Ba2AuGa7 [P-4m2] | DFT-r2SCAN | real part of the dielectric function at 633 nm: -3.0 | Im(ε) at 633 nm: 24
BiCrSe2 [R-3m] | r2SCAN+rVV10 | real part of the dielectric function at 633 nm: 8.1 | Im(ε) at 633 nm: 15
ZrSe [P63/mmc] | DFT-r2SCAN | real part of the dielectric function at 633 nm: 0.47 | Im(ε) at 633 nm: 17
TaFe2Ru [P4mm] | DFT-r2SCAN | real part of the dielectric function at 633 nm: 5.1 | Im(ε) at 633 nm: 33